Calculated properties

monoclinic Mo4W4V3 (space group C2/m) was studied in r²SCAN, where its enthalpy of formation equals -0.09 eV per atom.
tetragonal Ta5Sr3O15 (space group P4/mbm) was studied in r²SCAN, where its enthalpy of formation equals -3.25 eV per atom.
tetragonal NiRb2I5 (space group I4mm) was studied in r²SCAN+U+rVV10, where its enthalpy of formation equals -0.88 eV per atom.
orthorhombic ZrGeTe3Se (space group Cmc21) was studied in r²SCAN+rVV10, where its enthalpy of formation equals -0.70 eV per atom.
Within r²SCAN, rhombohedral Fe9Mo2Sc (space group R-3m) is found to have an enthalpy of formation of 0.09 eV per atom.
Within r²SCAN+rVV10, monoclinic AuKI2Br2 (space group P21/c) is found to have an enthalpy of formation of -0.73 eV per atom.
Within r²SCAN, tetragonal PtPdSr4 (space group P4/mmm) is found to have an enthalpy of formation of -0.57 eV per atom.
La5Sb2NSe (space group P4/mmm) was studied in r²SCAN+rVV10, where its enthalpy of formation equals -1.47 eV per atom.
rhombohedral LuNaO2 (space group R-3m) was studied in r²SCAN, where its enthalpy of formation equals -3.06 eV per atom.
Within r²SCAN, monoclinic K4Ti2PO4F9 (space group P21/c) is found to have an enthalpy of formation of -3.28 eV per atom.
orthorhombic Ag5Ba3 (space group Cmcm) was studied in r²SCAN, where its enthalpy of formation equals -0.28 eV per atom.
VPd4Pt (space group P2/m) was studied in r²SCAN, where its enthalpy of formation equals -0.24 eV per atom.
tetragonal CeSbTe (space group P4/nmm) was studied in r²SCAN+rVV10, where its enthalpy of formation equals -1.39 eV per atom.
monoclinic Pt2Ni8Sb (space group C2/m) was studied in r²SCAN, where its enthalpy of formation equals -0.07 eV per atom.
monoclinic Re3S4Cl (space group P21/c) was studied in r²SCAN, where its enthalpy of formation equals -0.74 eV per atom.
Within r²SCAN+rVV10, monoclinic NaBBr3 (space group P21/c) is found to have an enthalpy of formation of -1.00 eV per atom.